Relaxed structures from a DFT study of Re on Si's site at the Lomer edge dislocation in Si (Fd-3m)

They can include metastable forms and reference structures, such as a clean host or a free molecule. Learned potentials proposed many of the starting structures, and made any amorphous part.

The defect in the dipole's cell (ReSi559, net moment 1 μB), relaxed in r2SCAN:
560
Lattice="19.118 -19.3038 -1.9265 19.1181 19.3038 1.9234 0 0 15.3992" pbc="T T T"
Si 19.172 -17.249 -0.003
Si 21.192 -15.869 -0.004
Si 17.359 -15.846 -0.003
Si 15.867 -11.684 -0.006
Si 19.605 -11.747 -0.005
Si 23.453 -11.742 -0.004
Si 12.079 -11.589 -0.024
Si 21.534 -10.356 -0.005
Si 25.439 -10.383 -0.004
Si 10.199 -10.254 0.012
Si 14.01 -10.317 -0.015
Si 17.762 -10.323 -0.004
Si 8.27 -6.456 0.001
Si 12.115 -6.459 -0.001
Si 15.821 -6.309 -0.003
Si 19.532 -6.195 -0.002
Si 23.396 -6.18 -0.002
Si 27.352 -6.059 -0.001
Si 31.277 -6.057 -0.001
Si 10.193 -5.226 -0.001
Si 6.487 -5.007 0
Si 13.9 -5.012 -0.002
Si 17.58 -4.817 -0.003
Si 21.402 -4.81 -0.004
Si 25.294 -4.761 -0.001
Si 33.329 -4.748 -0.002
Si 29.318 -4.602 0.002
Si 9.006 -1.231 -0.002
Si 11.39 -1.232 -0.003
Si 5.398 -0.755 -0.002
Si 15.001 -0.755 -0.006
Si 1.516 -0.7 -0.003
Si 18.891 -0.695 -0.012
Si 35.87 -0.663 -0.007
Si 22.781 -0.639 -0.026
Si 31.922 -0.549 -0.007
Si 26.718 -0.672 0.063
Si 18.829 -18.59 1.923
Si 17.556 -14.489 1.921
Si 21.376 -14.499 1.922
Si 19.51 -13.112 1.921
Si 23.381 -13.143 1.921
Si 15.804 -12.994 1.922
Si 10.197 -8.982 1.936
Si 14.029 -9.023 1.913
Si 17.771 -8.986 1.922
Si 21.539 -8.965 1.921
Si 25.442 -8.95 1.922
Si 29.312 -8.946 1.923
Si 8.258 -7.728 1.927
Si 12.129 -7.726 1.929
Si 15.876 -7.632 1.917
Si 19.62 -7.565 1.921
Si 23.462 -7.584 1.922
Si 27.374 -7.505 1.923
Si 10.196 -3.979 1.923
Si 6.581 -3.704 1.923
Si 13.813 -3.706 1.92
Si 17.402 -3.455 1.919
Si 21.238 -3.425 1.912
Si 25.176 -3.375 1.934
Si 33.451 -3.345 1.921
Si 29.332 -3.162 1.944
Si 8.507 -2.464 1.922
Si 11.887 -2.467 1.922
Si 4.977 -2.087 1.924
Si 15.416 -2.089 1.919
Si 19.217 -2.047 1.915
Si 23.094 -2.013 1.911
Si 35.55 -2.017 1.92
Si 31.551 -1.903 1.924
Si 7.931 1.898 1.923
Si 12.459 1.896 1.922
Si 3.92 2.024 1.923
Si 16.47 2.022 1.92
Si 20.329 2.051 1.916
Si 24.106 2.09 1.9
Si 34.489 2.096 1.919
Si 27.6 2.456 1.926
Si 30.967 2.477 1.913
Si 10.195 3.106 1.922
Si 6.031 3.341 1.923
Si 14.358 3.339 1.922
Si 18.311 3.435 1.918
Si 22.13 3.464 1.904
Si 25.694 3.719 1.934
Si 32.891 3.719 1.917
Si 29.273 3.987 1.917
Si 8.252 7.472 1.923
Si 12.134 7.471 1.923
Si 16.046 7.562 1.922
Si 19.886 7.566 1.922
Si 23.6 7.659 1.943
Si 10.193 8.91 1.923
Si 14.062 8.922 1.923
Si 17.959 8.956 1.924
Si 21.711 9.011 1.932
Si 25.443 9.044 1.933
Si 23.675 13.013 1.925
Si 16.106 13.134 1.925
Si 19.968 13.119 1.925
Si 18.101 14.502 1.924
Si 21.918 14.5 1.924
Si 27.106 -1.98 1.97
Si 27.381 7.811 1.963
Si 19.179 -17.248 3.848
Si 21.198 -15.868 3.847
Si 17.368 -15.843 3.848
Si 15.876 -11.682 3.849
Si 19.609 -11.746 3.847
Si 23.455 -11.742 3.847
Si 12.109 -11.558 3.849
Si 21.536 -10.356 3.846
Si 25.44 -10.385 3.847
Si 10.188 -10.278 3.849
Si 14.032 -10.295 3.849
Si 17.768 -10.32 3.849
Si 8.271 -6.45 3.849
Si 12.123 -6.448 3.848
Si 15.818 -6.316 3.846
Si 19.533 -6.191 3.843
Si 23.39 -6.186 3.85
Si 10.196 -5.223 3.848
Si 6.487 -5.003 3.848
Si 13.907 -5.004 3.847
Si 17.577 -4.82 3.844
Si 21.403 -4.803 3.842
Si 33.328 -4.746 3.847
Si 9.004 -1.233 3.848
Si 11.388 -1.235 3.848
Si 5.401 -0.756 3.849
Si 14.988 -0.76 3.847
Si 1.524 -0.702 3.849
Si 18.863 -0.71 3.846
Si 22.737 -0.671 3.842
Si 35.885 -0.665 3.846
Si 26.671 -0.574 3.849
Si 31.943 -0.548 3.847
Si 7.539 0.55 3.848
Si 12.851 0.548 3.848
Si 3.59 0.673 3.849
Si 16.799 0.67 3.847
Si 20.673 0.71 3.844
Si 24.544 0.762 3.843
Si 34.074 0.765 3.847
Si 30.488 1.245 3.845
Si 10.194 4.565 3.848
Si 6.158 4.737 3.848
Si 14.228 4.735 3.848
Si 18.124 4.804 3.845
Si 21.936 4.812 3.841
Si 32.994 5.021 3.843
Si 29.291 5.232 3.845
Si 8.226 6.025 3.848
Si 12.16 6.024 3.848
Si 16.12 6.161 3.847
Si 19.985 6.196 3.846
Si 23.675 6.32 3.849
Si 31.209 6.468 3.845
Si 17.955 10.347 3.849
Si 14.061 10.355 3.849
Si 16.034 11.73 3.849
Si 18.277 15.876 3.847
Si 22.106 15.859 3.847
Si 20.292 17.26 3.846
Si 27.351 -6.062 3.851
Si 31.281 -6.065 3.854
Si 25.287 -4.77 3.854
Si 29.323 -4.614 3.86
Si 28.108 1.23 3.85
Si 25.603 5.033 3.85
Si 27.384 6.486 3.852
Si 21.716 10.341 3.855
Si 25.448 10.321 3.857
Si 23.603 11.705 3.852
Si 12.133 11.8 3.85
Si 19.868 11.755 3.852
Si 18.829 -18.59 5.773
Si 17.556 -14.489 5.774
Si 21.375 -14.499 5.773
Si 19.51 -13.112 5.773
Si 23.381 -13.143 5.772
Si 15.804 -12.995 5.775
Si 10.198 -8.981 5.762
Si 14.031 -9.02 5.783
Si 17.773 -8.981 5.774
Si 21.536 -8.968 5.773
Si 25.441 -8.952 5.772
Si 29.313 -8.949 5.772
Si 8.259 -7.727 5.771
Si 12.13 -7.724 5.769
Si 15.878 -7.628 5.779
Si 19.623 -7.559 5.773
Si 23.458 -7.589 5.773
Si 27.374 -7.51 5.772
Si 10.194 -3.98 5.774
Si 6.58 -3.705 5.774
Si 13.81 -3.709 5.775
Si 17.393 -3.461 5.771
Si 21.224 -3.436 5.772
Si 25.166 -3.363 5.772
Si 33.453 -3.347 5.772
Si 29.314 -3.137 5.772
Si 8.506 -2.465 5.773
Si 11.885 -2.468 5.774
Si 4.978 -2.087 5.774
Si 15.411 -2.091 5.774
Si 19.206 -2.055 5.772
Si 23.071 -2.025 5.772
Si 35.553 -2.018 5.772
Si 27.061 -1.918 5.772
Si 31.555 -1.903 5.772
Si 7.932 1.898 5.774
Si 12.456 1.896 5.774
Si 3.924 2.024 5.774
Si 16.463 2.021 5.773
Si 20.319 2.05 5.772
Si 24.11 2.097 5.773
Si 34.5 2.099 5.771
Si 27.607 2.467 5.771
Si 30.985 2.477 5.772
Si 10.194 3.106 5.774
Si 6.033 3.341 5.773
Si 14.353 3.339 5.774
Si 18.304 3.436 5.773
Si 22.125 3.461 5.773
Si 25.697 3.729 5.772
Si 32.905 3.724 5.772
Si 29.291 3.985 5.772
Si 8.252 7.471 5.774
Si 12.134 7.47 5.773
Si 16.045 7.561 5.773
Si 19.884 7.563 5.773
Si 23.608 7.634 5.773
Si 27.373 7.762 5.773
Si 10.194 8.908 5.773
Si 14.063 8.919 5.773
Si 17.958 8.955 5.774
Si 21.719 8.996 5.773
Si 25.449 9.024 5.773
Si 23.673 13.021 5.772
Si 16.105 13.135 5.773
Si 19.965 13.125 5.773
Si 18.099 14.507 5.772
Si 21.916 14.506 5.772
Si 19.172 -17.249 7.699
Si 21.192 -15.869 7.698
Si 17.359 -15.846 7.699
Si 15.868 -11.683 7.701
Si 19.603 -11.747 7.7
Si 23.452 -11.743 7.698
Si 12.08 -11.589 7.721
Si 21.532 -10.357 7.699
Si 25.439 -10.385 7.698
Si 10.2 -10.253 7.685
Si 14.01 -10.316 7.711
Si 17.762 -10.321 7.699
Si 8.27 -6.455 7.697
Si 12.115 -6.457 7.699
Si 15.823 -6.307 7.701
Si 19.533 -6.19 7.701
Si 23.391 -6.185 7.694
Si 27.351 -6.062 7.693
Si 31.281 -6.064 7.69
Si 10.193 -5.225 7.698
Si 6.487 -5.006 7.698
Si 13.9 -5.011 7.7
Si 17.58 -4.813 7.701
Si 21.404 -4.802 7.702
Si 25.287 -4.77 7.69
Si 33.329 -4.746 7.696
Si 29.323 -4.613 7.685
Si 9.004 -1.233 7.699
Si 11.387 -1.235 7.7
Si 5.401 -0.756 7.7
Si 14.989 -0.759 7.699
Si 1.524 -0.702 7.7
Si 18.862 -0.711 7.699
Si 22.737 -0.671 7.702
Si 35.884 -0.665 7.697
Si 26.671 -0.575 7.696
Si 31.943 -0.549 7.696
Si 7.539 0.55 7.699
Si 12.851 0.548 7.699
Si 3.59 0.672 7.7
Si 16.799 0.67 7.7
Si 20.672 0.71 7.7
Si 24.544 0.761 7.703
Si 34.074 0.765 7.696
Si 28.107 1.229 7.692
Si 30.488 1.244 7.699
Si 10.194 4.565 7.699
Si 6.158 4.737 7.699
Si 14.227 4.734 7.7
Si 18.124 4.804 7.701
Si 21.936 4.812 7.705
Si 25.603 5.033 7.694
Si 32.994 5.021 7.701
Si 29.291 5.232 7.699
Si 8.226 6.025 7.699
Si 12.16 6.024 7.699
Si 16.12 6.161 7.7
Si 19.985 6.196 7.7
Si 23.675 6.319 7.696
Si 27.384 6.486 7.694
Si 31.209 6.468 7.699
Si 14.065 10.35 7.699
Si 17.955 10.348 7.698
Si 21.716 10.342 7.69
Si 25.448 10.322 7.688
Si 16.034 11.731 7.698
Si 23.603 11.706 7.693
Si 12.138 11.79 7.699
Si 19.868 11.756 7.695
Si 18.279 15.875 7.699
Si 22.107 15.858 7.699
Si 20.295 17.259 7.698
Si 18.816 -18.593 9.623
Si 17.536 -14.491 9.625
Si 21.366 -14.5 9.624
Si 19.498 -13.115 9.625
Si 23.375 -13.144 9.623
Si 15.785 -12.996 9.627
Si 10.189 -8.991 9.622
Si 14.032 -9.014 9.625
Si 17.771 -8.983 9.623
Si 21.54 -8.964 9.622
Si 25.442 -8.949 9.621
Si 29.312 -8.945 9.621
Si 8.257 -7.728 9.623
Si 12.122 -7.732 9.624
Si 15.88 -7.626 9.624
Si 19.621 -7.564 9.623
Si 23.463 -7.583 9.622
Si 27.374 -7.505 9.62
Si 10.195 -3.981 9.624
Si 6.58 -3.706 9.624
Si 13.811 -3.708 9.625
Si 17.403 -3.453 9.627
Si 21.238 -3.425 9.632
Si 25.176 -3.374 9.61
Si 33.451 -3.346 9.623
Si 29.332 -3.162 9.601
Si 8.506 -2.465 9.624
Si 11.885 -2.468 9.625
Si 4.978 -2.089 9.625
Si 15.415 -2.09 9.625
Si 19.218 -2.046 9.631
Si 23.094 -2.014 9.633
Si 27.105 -1.979 9.575
Si 35.551 -2.018 9.622
Si 31.552 -1.903 9.619
Si 7.931 1.898 9.624
Si 12.459 1.896 9.625
Si 3.92 2.024 9.625
Si 16.47 2.022 9.626
Si 20.328 2.05 9.629
Si 24.106 2.09 9.646
Si 34.489 2.096 9.623
Si 27.599 2.455 9.618
Si 30.966 2.476 9.632
Si 10.195 3.106 9.625
Si 6.031 3.341 9.624
Si 14.358 3.339 9.625
Si 18.311 3.436 9.628
Si 22.13 3.464 9.642
Si 25.694 3.719 9.61
Si 32.891 3.719 9.627
Si 29.272 3.986 9.628
Si 8.251 7.471 9.624
Si 12.135 7.47 9.625
Si 16.048 7.561 9.626
Si 19.886 7.567 9.624
Si 23.601 7.66 9.602
Si 27.381 7.811 9.582
Si 10.194 8.908 9.624
Si 14.064 8.919 9.625
Si 17.959 8.956 9.623
Si 21.711 9.011 9.614
Si 25.443 9.044 9.612
Si 23.675 13.013 9.621
Si 16.106 13.135 9.623
Si 19.968 13.12 9.622
Si 18.101 14.504 9.623
Si 21.918 14.502 9.623
Si 25.605 5.154 11.437
Si 19.125 -17.243 11.547
Si 21.166 -15.869 11.547
Si 17.294 -15.845 11.547
Si 15.871 -11.68 11.548
Si 19.606 -11.745 11.547
Si 23.454 -11.741 11.547
Si 12.093 -11.568 11.548
Si 21.535 -10.355 11.547
Si 25.44 -10.383 11.547
Si 10.185 -10.27 11.548
Si 14.021 -10.303 11.548
Si 17.764 -10.32 11.547
Si 8.269 -6.456 11.549
Si 12.114 -6.457 11.548
Si 15.821 -6.309 11.548
Si 19.532 -6.194 11.547
Si 23.396 -6.179 11.546
Si 27.352 -6.059 11.545
Si 31.277 -6.057 11.545
Si 10.192 -5.226 11.549
Si 6.486 -5.007 11.549
Si 13.9 -5.012 11.548
Si 17.579 -4.817 11.548
Si 21.402 -4.809 11.548
Si 25.294 -4.76 11.544
Si 33.329 -4.748 11.546
Si 29.318 -4.602 11.542
Si 9.005 -1.232 11.549
Si 11.39 -1.233 11.55
Si 26.716 -0.672 11.483
Si 35.871 -0.664 11.549
Si 7.537 0.549 11.549
Si 12.859 0.547 11.549
Si 3.584 0.671 11.549
Si 24.676 0.722 11.546
Si 34.051 0.759 11.544
Si 28.087 1.177 11.514
Si 10.195 4.567 11.549
Si 6.154 4.737 11.549
Si 8.225 6.025 11.549
Si 23.639 6.364 11.531
Si 27.402 6.564 11.507
Si 17.955 10.349 11.547
Si 21.718 10.338 11.545
Si 25.449 10.318 11.544
Si 14.061 10.356 11.548
Si 16.034 11.731 11.548
Si 23.605 11.702 11.546
Si 12.132 11.801 11.547
Si 19.871 11.753 11.547
Si 18.278 15.875 11.549
Si 22.107 15.856 11.549
Si 20.293 17.258 11.549
Si 5.398 -0.756 11.55
Si 15 -0.756 11.551
Si 1.516 -0.702 11.551
Si 18.891 -0.695 11.557
Si 22.78 -0.64 11.57
Si 31.922 -0.549 11.551
Si 16.818 0.67 11.55
Si 20.715 0.721 11.559
Si 30.45 1.237 11.551
Si 14.235 4.736 11.55
Si 18.139 4.807 11.554
Si 21.944 4.81 11.577
Si 32.969 5.02 11.552
Si 29.21 5.18 11.588
Si 12.164 6.024 11.55
Si 16.128 6.16 11.551
Si 19.997 6.201 11.55
Si 31.151 6.421 11.575
Si 18.816 -18.592 13.472
Si 17.537 -14.491 13.469
Si 21.366 -14.5 13.47
Si 19.498 -13.115 13.47
Si 23.375 -13.144 13.47
Si 15.785 -12.997 13.468
Si 10.189 -8.991 13.475
Si 14.033 -9.014 13.471
Si 17.772 -8.983 13.472
Si 21.541 -8.963 13.471
Si 25.443 -8.948 13.471
Si 29.312 -8.944 13.471
Si 8.257 -7.728 13.475
Si 12.122 -7.732 13.473
Si 15.88 -7.626 13.472
Si 19.622 -7.564 13.472
Si 23.464 -7.581 13.471
Si 27.375 -7.503 13.471
Si 10.194 -3.981 13.474
Si 6.581 -3.706 13.474
Si 13.811 -3.71 13.473
Si 17.401 -3.457 13.472
Si 21.237 -3.434 13.472
Si 25.182 -3.365 13.471
Si 33.451 -3.35 13.472
Si 29.319 -3.148 13.472
Si 8.506 -2.465 13.473
Si 11.885 -2.469 13.473
Si 4.977 -2.09 13.474
Si 15.415 -2.094 13.472
Si 19.218 -2.055 13.472
Si 23.087 -2.028 13.472
Si 35.55 -2.023 13.471
Si 27.094 -1.942 13.472
Si 31.549 -1.911 13.472
Si 7.928 1.899 13.473
Si 12.479 1.899 13.473
Si 3.902 2.026 13.473
Si 16.529 2.03 13.473
Si 20.497 2.097 13.473
Re 24.561 2.098 13.474
Si 27.142 2.119 13.471
Si 34.386 2.108 13.471
Si 30.757 2.53 13.472
Si 10.201 3.108 13.473
Si 6.022 3.341 13.473
Si 14.389 3.34 13.473
Si 18.396 3.439 13.473
Si 22.418 3.45 13.472
Si 32.753 3.725 13.471
Si 28.85 3.863 13.472
Si 25.724 4.081 13.471
Si 8.252 7.473 13.473
Si 12.134 7.472 13.473
Si 16.046 7.564 13.473
Si 19.883 7.569 13.473
Si 23.605 7.654 13.472
Si 27.366 7.782 13.472
Si 10.193 8.911 13.473
Si 14.062 8.923 13.473
Si 17.957 8.959 13.473
Si 21.714 9.008 13.472
Si 25.444 9.041 13.472
Si 23.675 13.012 13.472
Si 16.106 13.134 13.473
Si 19.968 13.119 13.473
Si 18.101 14.502 13.473
Si 21.918 14.5 13.473
Si 7.537 0.55 15.398
Si 12.86 0.548 15.397
Si 3.584 0.672 15.398
Si 16.819 0.67 15.395
Si 20.716 0.72 15.385
Si 24.679 0.721 15.401
Si 34.05 0.759 15.397
Si 28.087 1.178 15.428
Si 30.451 1.237 15.393
Si 10.195 4.567 15.398
Si 6.155 4.737 15.397
Si 14.235 4.736 15.396
Si 18.139 4.807 15.392
Si 21.945 4.81 15.368
Si 32.969 5.02 15.39
Si 29.21 5.181 15.356
Si 8.225 6.025 15.397
Si 12.164 6.024 15.397
Si 16.128 6.161 15.396
Si 19.997 6.201 15.395
Si 23.639 6.363 15.413
Si 31.152 6.421 15.367
Si 27.402 6.564 15.438
Si 17.955 10.349 15.399
Si 21.718 10.338 15.4
Si 25.449 10.318 15.401
Si 14.06 10.357 15.398
Si 16.034 11.731 15.399
Si 23.605 11.702 15.399
Si 12.132 11.802 15.398
Si 19.871 11.753 15.399
Si 18.278 15.872 15.398
Si 22.107 15.855 15.398
Si 20.293 17.256 15.398
Si 25.605 5.154 15.506
